Simulation summary

crystal  system  method  remark  adsorption energy of the reactant before it reacts (negative values mean binding) [eV]  energy change on going from the separated reactants to the separated products [eV]  reaction energy ΔE, separated reactants → separated products, at the most favorable site found [eV]  E(adsorbed products) − E(separated reactants), before desorption [eV]  energy needed to release the adsorbed product into the gas phase [eV]
OH-terminated α-cristobalite SiO2(101), 4.9 single SiOH/nm²  reaction O-Ni(C5H5)* + HCOOH → O-Ni(O2CH)* + CpH (co-reactant's ligand exchange; following O-H* + NiCp2 → O-Ni(C5H5)* + CpH; the grafted Ni is bonded to one O of the surface), surface supercell of 1.63 nm²  ωB97M-V//r2SCAN+rVV10  not checked against measurements  -0.91  0.65  -0.08  -0.15  0.80